Simulation summary

r2SCAN + SOC predicts that electrons in CaZn2N2 (space group P-3m1) has a peak τ-scaled power factor σS²/τ at 300 K of 1.6 ×10¹⁰ W/(m K² s), a peak τ-scaled power factor σS²/τ at 600 K of 4.3 ×10¹⁰ W/(m K² s) and a peak τ-scaled power factor σS²/τ at 900 K of 7.7 ×10¹⁰ W/(m K² s). r²SCAN predicts that CdAl4As4Se (space group R3m, rhombohedral) (absolute temperature 300 K) has a median speed of the phonons responsible for heat conduction along the hardest heat-flow direction of 1.9 km/s and a τ_median of heat carriers along the axis of smallest κ of 90 ps. r2SCAN+U+rVV10 and HSE06 predicts that Co2(TeO3)Cl2 (space group P21/m) has a highest infrared-active longitudinal optical mode frequency of 790 cm^-1. r²SCAN gives Mg2TiO4 (space group P4_122, tetragonal) a Fröhlich coupling constant α for electrons of 5.80, a Fröhlich polaron coupling constant for holes of 6.70 and an average longitudinal optical (LO) phonon energy of 84 meV. PBEsol on HSE06 bands gives p-type transport in wurtzite-derived Mg2PN3 a m*_DOS (all valleys, 300 K) of 2.4 m_e, a band-edge effective density of states at T = 300 K of 9.2 ×10¹⁹ per cm³, a modelled thermopower at 300 K for a carrier density of 1 × 10¹⁸ cm⁻³ of 550 μV K⁻¹, a modeled maximum power factor at 300 K of 10 μW/(cm K²), an ε∞ of 3.80 and a static dielectric constant of 9.3. r²SCAN gives Ti4GeSi7 (space group I212121) (at 600 K) an upper cut-off frequency enclosing 50% of the integrated spectral thermal conductivity κ(ω) of 83 cm^-1 and an upper cut-off frequency enclosing 90% of the integrated spectral thermal conductivity κ(ω) of 223 cm^-1. r²SCAN predicts that Ca2ZrTiO6 (space group P2_1/c, monoclinic) (absolute temperature 300 K) has a lattice thermal conductivity along the a axis within a single 100 nm grain of 3.6 W m-1 K-1, a grain-interior phonon thermal conductivity parallel to b at 100 nm grain size of 3.5 W m-1 K-1 and a κL ∥ c (within one 100 nm grain) of 3.4 W m-1 K-1. r²SCAN predicts that SrNi2Ge2 (space group I4/mmm, tetragonal) has an rms vibrational amplitude of strontium along a single axis at T = 0 K of 0.042 Å, an rms vibrational amplitude of nickel along a single axis at T = 0 K of 0.051 Å and an rms vibrational amplitude of germanium along a single axis at T = 0 K of 0.047 Å. r2SCAN + SOC predicts that Cd2SnGeAs4 (space group I-4, tetragonal) (remark: The undoped crystal's own electrons and holes change the coefficient by 10 μV/K or more up to 10¹⁸ per cm³ at 300 K, up to 10¹⁹ at 600 K and up to 10²⁰ at 900 K, and the second set's often at heavier doping and lower temperature too. Those values, of which some even have their sign reversed, hang on the gap, and on giving electrons and holes the same relaxation time. r2SCAN usually makes a gap too narrow. HSE06 gives these bands a gap of 0.39 eV) has a Seebeck coefficient α at 300 K without doping of -87 μV K⁻¹, a Seebeck coefficient α at 600 K without doping of -71 μV K⁻¹ and a Seebeck coefficient α at 900 K without doping of -64 μV K⁻¹. r²SCAN predicts that ilmenite-type NaMgCl3 (absolute temperature 300 K) has a lattice thermal conductivity of 1.7 W m-1 K-1, a κL (isotopically pure) of 1.7 W m-1 K-1, a κL at 100 nm grain size of 1.4 W m-1 K-1, a phonon thermal diffusivity of 0.98 mm²/s, a CV of 1.70 MJ/(m³ K) and a mode-heat-capacity-weighted average anharmonic linewidth as a percentage of frequency of 4.2. r2SCAN + SOC predicts that negative charge carriers (e⁻) in PtAu2F6 (space group P2_1/c, monoclinic) (remark: The undoped crystal's own electrons and holes change the coefficient by 10 μV/K or more up to 10¹⁹ per cm³ at 600 K and up to 10²⁰ at 900 K, and the second set's often at heavier doping and lower temperature too. Those values, of which some even have their sign reversed, hang on the gap, and on giving electrons and holes the same relaxation time. r2SCAN usually makes a gap too narrow. HSE06 gives these bands a gap of 1.52 eV) has a 300 K Seebeck coefficient when doped to 1e+18 carriers per cubic centimeter of -656 μV K⁻¹, a 300 K Seebeck coefficient when doped to 1e+19 carriers per cubic centimeter of -458 μV K⁻¹, a 300 K Seebeck coefficient when doped to 1e+20 carriers per cubic centimeter of -264 μV K⁻¹ and a 300 K Seebeck coefficient when doped to 1e+21 carriers per cubic centimeter of -94 μV K⁻¹. HSE06 + SOC gives p-type transport in Cd4SiS6 (space group Cc, monoclinic) a highest power factor normalised by the relaxation time at 300 K with a Seebeck coefficient of magnitude no less than 100 microvolts per K of 11 ×10¹⁰ W/(m K² s). r2SCAN and PBEsol+U gives Cu2InO4 (space group I41/a) a highest infrared-active longitudinal optical mode frequency of 639 cm^-1. r2SCAN+rVV10 and r2SCAN predicts that AuAlTe2 (space group Ibam, orthorhombic) has a Fröhlich coupling constant α for electrons of 0.149, a conduction-band polaron binding energy of 5.4 meV, a polaron effective mass m*p (electron) of 0.24 m_e, a Fröhlich polaron coupling constant for holes of 0.200, a polaron binding energy Ep (holes) of 7.2 meV and a hole-polaron mass m_pol of 0.37 m_e. r²SCAN gives Rb2O2H2SeCl4 (space group Cmc2_1, orthorhombic) an rms vibrational amplitude of rubidium along a single axis at T = 0 K of 0.060 Å, an rms vibrational amplitude of oxygen along a single axis at T = 0 K of 0.084 Å, an rms vibrational amplitude of hydrogen along a single axis at T = 0 K of 0.194 Å, an rms vibrational amplitude of selenium along a single axis at T = 0 K of 0.047 Å and an rms vibrational amplitude of chlorine along a single axis at T = 0 K of 0.069 Å. r²SCAN gives Ba3Sc2F12 (space group P4/mbm, tetragonal) a barium phonon band centre of 101 cm^-1, a scandium phonon band centre of 306 cm^-1 and a fluorine phonon band centre of 271 cm^-1. r²SCAN predicts that Na6(PO4)2·H2O (space group C2/c, monoclinic) has a highest infrared-active longitudinal optical mode frequency of 3272 cm^-1. HSE06 + SOC gives holes in In2SeS2 (space group I41md) a 600 K Seebeck coefficient when doped to 1e+18 carriers per cubic centimeter of 726 μV K⁻¹, a 600 K Seebeck coefficient when doped to 1e+19 carriers per cubic centimeter of 529 μV K⁻¹, a 600 K Seebeck coefficient when doped to 1e+20 carriers per cubic centimeter of 335 μV K⁻¹ and a 600 K Seebeck coefficient when doped to 1e+21 carriers per cubic centimeter of 162 μV K⁻¹. r2SCAN+rVV10 predicts that La3CuSnSe7 (space group P6_3, hexagonal) (remark: without LO-TO splitting) has a highest optical phonon frequency at Γ of 264 cm^-1. r²SCAN gives MgSn2O3 (space group Pnma, orthorhombic) (absolute temperature 300 K) a median speed of the phonons responsible for heat conduction along the hardest heat-flow direction of 1.6 km/s and a τ_median of heat carriers along the axis of smallest κ of 16 ps. r²SCAN predicts that Mg31ZnO32 (space group Pm-3m, cubic) (absolute temperature 600 K) has an upper cut-off frequency enclosing 50% of the integrated spectral thermal conductivity κ(ω) of 72 cm^-1 and an upper cut-off frequency enclosing 90% of the integrated spectral thermal conductivity κ(ω) of 377 cm^-1. r2SCAN + SOC predicts that holes in C14H8Li2O4 (space group P21/c) (remark: The holes are so heavy that they may hop rather than move in bands, which the calculation assumes) has a 900 K Seebeck coefficient when doped to 1e+18 carriers per cubic centimeter of 774 μV K⁻¹, a 900 K Seebeck coefficient when doped to 1e+19 carriers per cubic centimeter of 576 μV K⁻¹, a 900 K Seebeck coefficient when doped to 1e+20 carriers per cubic centimeter of 377 μV K⁻¹ and a 900 K Seebeck coefficient when doped to 1e+21 carriers per cubic centimeter of 176 μV K⁻¹. r²SCAN predicts that CaPt3O6 (space group Cmmm) (at 300 K) has a median MFP of heat-carrying phonons of 170 nm, a median velocity of the phonons responsible for heat conduction of 2.9 km/s and a median phonon lifetime (heat-carrying modes) of 46 ps. r²SCAN predicts that SrLaTa2O3N3 (space group P1) has a static dielectric constant κ of 103. r2SCAN + SOC predicts that electrons in Tl2PbCr2O8 (space group R-3m) has a 300 K Seebeck coefficient when doped to 1e+18 carriers per cubic centimeter of -597 μV K⁻¹, a 300 K Seebeck coefficient when doped to 1e+19 carriers per cubic centimeter of -399 μV K⁻¹, a 300 K Seebeck coefficient when doped to 1e+20 carriers per cubic centimeter of -203 μV K⁻¹ and a 300 K Seebeck coefficient when doped to 1e+21 carriers per cubic centimeter of -45 μV K⁻¹. r²SCAN predicts that Ba3Hf2O5S2 (space group I4/mmm, tetragonal) (absolute temperature 600 K) has a median speed of the phonons responsible for heat conduction along the hardest heat-flow direction of 2.3 km/s and a τ_median of heat carriers along the axis of smallest κ of 20 ps. r2SCAN + SOC predicts that holes in Mg3In2F8 (space group C2/m) has a 600 K Seebeck coefficient when doped to 1e+18 carriers per cubic centimeter of 667 μV K⁻¹, a 600 K Seebeck coefficient when doped to 1e+19 carriers per cubic centimeter of 469 μV K⁻¹, a 600 K Seebeck coefficient when doped to 1e+20 carriers per cubic centimeter of 273 μV K⁻¹ and a 600 K Seebeck coefficient when doped to 1e+21 carriers per cubic centimeter of 94 μV K⁻¹. r2SCAN+rVV10 and r2SCAN gives SrCaTe2 (space group R-3m, rhombohedral) a dominant Raman mode frequency of 113 cm^-1, an area % of the strongest Raman peak of 76, a scattering efficiency per unit path length and solid angle of the strongest Raman peak of 15 ×10⁻⁹ per cm per sr, a Raman scattering efficiency dS/dΩ summed over all modes of 19 ×10⁻⁹ per cm per sr and an average high-frequency dielectric constant ε∞ of 5.65. r²SCAN predicts that LaCo2As2 (space group I4/mmm, tetragonal) (remark: without LO-TO splitting) has a highest optical phonon frequency at Γ of 272 cm^-1. r2SCAN + SOC predicts that AgBiS2 (space group R-3m, rhombohedral) (remark: The undoped crystal's own electrons and holes change the coefficient by 10 μV/K or more up to 10¹⁹ per cm³ at 600 K and up to 10²⁰ at 900 K, and the second set's often at heavier doping and lower temperature too. Those values hang on the gap, and on giving electrons and holes the same relaxation time. r2SCAN usually makes a gap too narrow. HSE06 gives these bands a gap of 0.67 eV) has an intrinsic Seebeck coefficient along the a axis at 300 K of -84 μV K⁻¹, an intrinsic Seebeck coefficient along the a axis at 600 K of 24 μV K⁻¹, an intrinsic Seebeck coefficient along the a axis at 900 K of 70 μV K⁻¹, an intrinsic Seebeck coefficient along the c axis at 300 K of 750 μV K⁻¹, an intrinsic Seebeck coefficient along the c axis at 600 K of 564 μV K⁻¹ and an intrinsic Seebeck coefficient along the c axis at 900 K of 449 μV K⁻¹. HSE06 + SOC predicts that electrons in TaCl4 (space group C2/m) has a 600 K Seebeck coefficient when doped to 1e+18 carriers per cubic centimeter of -706 μV K⁻¹, a 600 K Seebeck coefficient when doped to 1e+19 carriers per cubic centimeter of -508 μV K⁻¹, a 600 K Seebeck coefficient when doped to 1e+20 carriers per cubic centimeter of -310 μV K⁻¹ and a 600 K Seebeck coefficient when doped to 1e+21 carriers per cubic centimeter of -122 μV K⁻¹. r2SCAN + SOC predicts that Zn4Se3S (space group R3m, rhombohedral) has a Seebeck coefficient α at 900 K without doping of -744 μV K⁻¹.